Within r2SCAN meta-GGA, monoclinic Mn2VTiAs4 in P2/m is found to have a principal component of the electric field gradient at the titanium site of -3.70 ×10²¹ V/m², an asymmetry parameter η of the Ti EFG tensor of 0.21, a magnitude of the Ti quadrupole coupling constant of 22.1 MHz, a max. NQR freq. (Ti) of 4.72 MHz, a principal component of the electric field gradient at the vanadium site of -2.88 ×10²¹ V/m² and an asymmetry parameter η of the V EFG tensor of 0.93. Within r2SCAN meta-GGA, GdMg in P4/mmm is found to have a principal component of the electric field gradient at the gadolinium site of 2.35 ×10²¹ V/m², an asymmetry parameter η of the Gd EFG tensor of 0.00, a magnitude of the Gd quadrupole coupling constant of 72.0 MHz, a max. NQR freq. (Gd) of 36.0 MHz, a principal component of the electric field gradient at the magnesium site of -0.15 ×10²¹ V/m² and an asymmetry parameter η of the Mg EFG tensor of 0.00. trigonal Pb2Ti6O in P-3m1 was studied in r2SCAN meta-GGA, where its principal component of the electric field gradient at the oxygen site equals -0.51 ×10²¹ V/m², its asymmetry parameter η of the O EFG tensor equals 0.26, its magnitude of the O quadrupole coupling constant equals 0.317 MHz and its max. NQR freq. (O) equals 0.094 MHz. NbMnB in P-62m was studied in r2SCAN meta-GGA, where its principal component of the electric field gradient at the niobium site equals -2.23 ×10²¹ V/m², its asymmetry parameter η of the Nb EFG tensor equals 0.56, its magnitude of the Nb quadrupole coupling constant equals 17.2 MHz, its max. NQR freq. (Nb) equals 2.80 MHz, its principal component of the electric field gradient at the manganese site equals 5.21 ×10²¹ V/m² and its asymmetry parameter η of the Mn EFG tensor equals 0.44. orthorhombic RhCoCr2 in Pmmm was studied in r2SCAN meta-GGA, where its principal component of the electric field gradient at the chromium site equals 0.89 ×10²¹ V/m², its asymmetry parameter η of the Cr EFG tensor equals 0.61, its magnitude of the Cr quadrupole coupling constant equals 3.22 MHz, its max. NQR freq. (Cr) equals 1.70 MHz, its principal component of the electric field gradient at the cobalt site equals -4.18 ×10²¹ V/m² and its asymmetry parameter η of the Co EFG tensor equals 0.55. Within r2SCAN meta-GGA, tetragonal Al3GaPt4Ca2 in P-4m2 is found to have a principal component of the electric field gradient at the calcium site of 1.21 ×10²¹ V/m², an asymmetry parameter η of the Ca EFG tensor of 0.22, a magnitude of the Ca quadrupole coupling constant of 1.20 MHz, a max. NQR freq. (Ca) of 0.255 MHz, a principal component of the electric field gradient at the gallium site of 0.46 ×10²¹ V/m² and an asymmetry parameter η of the Ga EFG tensor of 0.00. Within r2SCAN+rVV10, tetragonal Bi3La7N2 in I4/mmm is found to have a principal component of the electric field gradient at the nitrogen site of 0.23 ×10²¹ V/m², an asymmetry parameter η of the N EFG tensor of 0.00, a magnitude of the N quadrupole coupling constant of 0.112 MHz and a max. NQR freq. (N) of 0.084 MHz. C10H13BrO4S in P-1 was studied in r2SCAN+rVV10, where its principal component of the electric field gradient at the sulfur site equals 1.03 ×10²¹ V/m², its asymmetry parameter η of the S EFG tensor equals 0.93, its magnitude of the S quadrupole coupling constant equals 1.72 MHz, its max. NQR freq. (S) equals 0.978 MHz, its principal component of the electric field gradient at the bromine site equals 77.5 ×10²¹ V/m² and its asymmetry parameter η of the Br EFG tensor equals 0.03.